Computed values

We ran r²SCAN on AgGeLiO3 [Pnma] and found that its CBM effective mass is 0.41 m₀.
When TlH2SCl [Pmma] is calculated with r²SCAN+rVV10, the CBM effective mass is 0.36 m₀.
When BaBrO4Tc [C2/m] is calculated with r²SCAN+rVV10, the CBM effective mass is 9.60 m₀.
We ran r²SCAN+rVV10 on Pb2SnS4 [Cmmm] and found that its CBM effective mass is 0.47 m₀.
We ran r²SCAN on AgPdRhO4 [Imma] and found that its CBM effective mass is 0.70 m₀.
When Cd5Cl6MgP2 [P-3m1] is calculated with r²SCAN+rVV10, the CBM effective mass is 0.30 m₀.
When N3WY [P21/m] is calculated with r²SCAN, the CBM effective mass is 0.66 m₀.
We ran r²SCAN+rVV10 on Cs3Rb2H5 [C2/m] and found that its CBM effective mass is 0.67 m₀.
We ran r²SCAN+rVV10 on CdCu2SeSnTe3 [Cm] and found that its CBM effective mass is 0.18 m₀.
When Al2Ge2O8Sr [C2/c] is calculated with r²SCAN, the CBM effective mass is 0.46 m₀.
We ran r²SCAN+rVV10 on Br2Cl2HgK2 [Pbam] and found that its CBM effective mass is 0.51 m₀.
When CuS7SiY3 [P63] is calculated with r²SCAN, the CBM effective mass is 0.88 m₀.
When KO8PrSe2 [P21/c] is calculated with r²SCAN, the CBM effective mass is 0.67 m₀.
When Sr3BrCl5 [C2/m] is calculated with r²SCAN+rVV10, the CBM effective mass is 0.46 m₀.
When KNbSi2O7 [P4bm] is calculated with r²SCAN, the CBM effective mass is 1.60 m₀.
We ran r²SCAN on Cs4Mo4O16Th [P2/c] and found that its CBM effective mass is 11.00 m₀.